| Compound | Symmetry | Method | Shear modulus G [GPa] | Young's modulus [GPa] |
|---|---|---|---|---|
| Sn3S4 | C2/m | r2SCAN+rVV10 | 21 | 54 |
| tavorite LiCr(PO4)F | - | r2SCAN+U | 60 | 149 |
| rhombohedral Y2CoNi5 | R3m | DFT-r2SCAN | 51 | 136 |
| Sr2GeSe4 | Ama2 | DFT-r2SCAN | 16 | 41 |
| KLiS | P4/nmm | DFT-r2SCAN | 19 | 47 |
| MgHf3N4 | Pm-3m | DFT-r2SCAN | 191 | 460 |
| tetragonal Sc2Ir5SiB2 | P4/mbm | DFT-r2SCAN | 136 | 349 |
| orthorhombic La2Mg5Ag5 | Pmmm | DFT-r2SCAN | 25 | 66 |
| orthorhombic germanium monoselenide | Cmcm | r2SCAN+D4 | 17 | 42 |
| BiPtS | P213 | DFT-r2SCAN | 36 | 97 |
| cubic Cr3RhN | Pm-3m | DFT-r2SCAN | 100 | 248 |
| cubic Pt3Al | Pm-3m | DFT-r2SCAN | 101 | 266 |